DFT (PBEsol) run on trigonal FeCo₃Pd₂ (11-20) surface (P3m1), 5.2-Å-thick slab finished: avg. NN distance r_NN = 2.399 Å, film thickness t from the outermost nuclear positions = 4.182 Å, smallest interatomic separation = 2.284 Å
r²SCAN+D4 run on monoclinic MgCdSSe (010) surface (Cm), 8.3-Å-thick slab finished: IP = 6.41 eV